DFT results

1. zinc-blende CdSe (space group F-43m), temperature: 150: r2SCAN+rVV10 κ_L along c at 150 K (r2SCAN-BTE) 18.66 W/m·K
2. Cu₂S (dicopper sulfide) (space group P4₃2₁2, No. 96), temperature: 150: DFT (r2SCAN) κ_L along c at 150 K (r2SCAN-BTE) 1.68 W/m·K